Simulation summary

## Ni7Ag [Fm-3m]
r2SCAN-L results
total magnetic moment per atom: 0.50 μB per atom

## CuAgAl2Se2Te2 [P1]
r2SCAN results
average volume per atom: 25.9 Å3/atom

## VTaC2 [R-3m]
HSE06 results
calculated bandgap: 0.00 eV

## SrMgAg [P4/nmm]
PET-OMAD-S (machine-learned potential) results
bulk modulus B: 30 GPa

## VWAl [I4mm]
SOGGA results
basal-plane ρλ: 17.56 10⁻¹⁶ Ω m²
(ρλ)_c: 12.89 10⁻¹⁶ Ω m²

## BaSrAuP [F-43m]
PBEsol results
remark: doubtful
static dielectric constant: 39.8

## CdGa2Se4 [P-42m]
BLYP results
remark: doubtful
average high-frequency dielectric constant: 7.423
direction-averaged n(0): 2.724
lab value: CdGa2Se4 (I-4): electronic permittivity = 6.2 (along c)

## ordered In0.25Al0.75Sb0.5P0.5 [P3m1]
r2SCAN results
hole effective mass (harmonic mean over directions): 0.263 m_e

## Co2RhNi3Mg6 [Immm]
PBEsol results
calculated bandgap: 0.00 eV

## BaScPdCd [R3m]
PBEsol results
softest optical mode frequency at q = 0 (negative if unstable): 67.65 cm^-1

## Na2RuBr6 [Fm-3m]
SevenNet-l3i5 (machine-learned potential) results
ΔE_f: -0.86 eV/atom

## B4P3N [Imm2], (010) plane strained biaxially by +2%
rVV10 results
calculated bandgap: 0.42 eV